Calculated properties

At the ωB97X-D3(BJ) level, the vapor-phase conversion of PtCl2(CO) into PtCl4(CO) via Cl2 oxidative addition shows a Cl–Cl distance of the broken bond in the product of 3.31 Å, a residual Mayer bond order of the cleaved Cl-Cl bond in the product of 0.04, a length of the shorter newly formed Pt–Cl bond in the product of 2.23 Å, a Pt-Cl Mayer bond order of the shorter new bond in the product of 0.98, an equilibrium Pt-Cl distance of the longer new bond in the product of 2.29 Å and a Pt-Cl Mayer bond order of the longer new bond in the product of 0.82.